Calculated properties

| Formula | Space group | System | Method | Remark | Result |
|---|---|---|---|---|---|
| Ba$_{4}$GeP$_{4}$ | P-43n | - | r2SCAN+rVV10 | - | largest phonon frequency in the Brillouin zone 334 1/cm; highest zone-center longitudinal optical phonon frequency 334 1/cm; average phonon frequency 148 1/cm; Debye temperature from the mean lattice vibrational frequency 283 K; largest frequency gap in the phonon band structure 75 1/cm; ZPE 27.5 meV/atom |
| NiAsO$_{3}$ | P1 | - | r2SCAN+U and HSE06 | signs depend on the cell's orientation | piezoelectric stress coefficient e$_{21}$ 0.09 C/m²; piezoelectric stress coefficient e$_{22}$ 0.02 C/m²; piezoelectric stress coefficient e$_{23}$ -0.42 C/m²; piezoelectric stress coefficient e$_{24}$ -0.50 C/m²; piezoelectric stress coefficient e$_{25}$ 0.32 C/m²; piezoelectric stress coefficient e$_{26}$ 0.37 C/m² |
| 6H-RbMgH$_{3}$ | - | p-type transport | HSE06 with spin–orbit coupling | - | S at carrier concentration 1e+18 cm⁻³ and T = 900 K 715 μV K⁻¹; S at carrier concentration 1e+19 cm⁻³ and T = 900 K 516 μV K⁻¹; S at carrier concentration 1e+20 cm⁻³ and T = 900 K 320 μV K⁻¹; S at carrier concentration 1e+21 cm⁻³ and T = 900 K 134 μV K⁻¹ |
| Ba$_{3}$Al$_{2}$S$_{6}$ | C2/c | temp. 600 K | r2SCAN+rVV10 | - | a-axis κ$_{ph}$ within one 100 nm crystallite 0.67 W/mK; κ$_{L}$ along b in a single 100 nm grain 0.47 W/mK; κ$_{L}$ along c in a single 100 nm grain 0.55 W/mK |
| CaMnTeO$_{6}$ | P312 | - | r2SCAN+U and HSE06 | - | optical dielectric constant 3.98; ε$_{ionic}$ 6.38; n 2.00; refractive index anisotropy (Δn) 0.365; reflectivity below the band gap 0.110; electronic polarizability 13.3 Å³ per formula unit |
| Li6CuB4O10 | P-1 | - | r2SCAN meta-GGA | - | average vibrational frequency of the lithium atoms 414 1/cm; average vibrational frequency of the copper atoms 211 1/cm; average vibrational frequency of the boron atoms 905 1/cm; average vibrational frequency of the oxygen atoms 508 1/cm |
| Ca2ZrTiSi2O10 | P-1 | at 600 K | r2SCAN meta-GGA | - | 100 × F$_{cubic}$/F$_{harmonic}$ at classical thermal displacements 20; four-phonon percentage of the total scattering rate of heat-carrying phonons 19; Wigner coherence term as a percentage of total κ$_{L}$ 39 |
| α-CsPbCl$_{3}$ | - | p-type transport | HSE06 with spin–orbit coupling | - | S at carrier concentration 1e+18 cm⁻³ and T = 300 K 268 μV K⁻¹; S at carrier concentration 1e+19 cm⁻³ and T = 300 K 104 μV K⁻¹; S at carrier concentration 1e+20 cm⁻³ and T = 300 K 30 μV K⁻¹ |